DFT results

compound	symmetry	system	method	remark	cell volume per atom [Å³ per atom]
NiNaSe2	C2/c, No. 15	(001)-plane biaxial strain: -1%	PET-OMat-S (machine-learned potential)	doubtful: it relaxed to a cell whose proportions differ from the given one's by over 8%	21.4